SrGaAlSe4 (P4/nbm) by r²SCAN with spin–orbit coupling => spin-splitting energy ΔE (VB) 0.00 meV, valence-band linear Rashba/Dresselhaus spin-splitting coefficient 0.00 eV Å, spin-orbit-induced spin splitting in the conduction band 0.00 meV, spin-splitting strength α in the conduction band 0.00 eV Å
Cs3HgCd2F9 (P-3m1, trigonal) by DFT-r2SCAN => shortest Cd–F distance 2.23 Å, shortest Hg–F distance 2.31 Å, shortest Cs–F distance 3.18 Å
Y2O2Te (Fddd, orthorhombic) by DFT-r2SCAN => G-modulus 44.1 GPa, Young modulus 117 GPa, Poisson ratio (ν) 0.32, volumetric mass density 5.93 g/cc, bulk modulus under hydrostatic loading 109 GPa, universal anisotropy index A^U 0.60
BaUNi2As2 (P-3m1, trigonal) by DFT-r2SCAN => net magnetic moment μ 0.34 Bohr magnetons per atom
RbRhNpSe3 (P21/m) by r²SCAN+rVV10 => average volume per atom 29.0 Å^3/atom
SmMgGa (P-62m) by DFT-r2SCAN => ε″ (interband, 3 eV) 13, ε″ (interband, 5 eV) 7.0
C16H16BFeP (P-1), 57Fe Mössbauer spectrum by r²SCAN+rVV10 => isomer shift (IS) at the Fe site relative to α-Fe 0.39 mm/s, Fe quadrupole splitting 1.57 mm/s, zz component of the Fe electric-field-gradient tensor in its principal axis system 9.42 ×10²¹ V/m², η_Q(Fe) 0.13
Ba2SiP4 (Pnma, orthorhombic) by DFT-HSE06 => calculated band gap E_g 1.80 eV